DFT results

According to r²SCAN with HSE06's shift, amorphous germanium-silicon-selenium (34 at.% Ge, 31 at.% Si and 35 at.% Se) (remark: a learned potential made the glass) has an index of refraction (n) for 1550 nm light of 3.301.
At the r²SCAN with HSE06's shift level, amorphous Ge49Te32Se19 (remark: a learned potential made the glass) shows an index of refraction (n) for 1550 nm light of 4.211.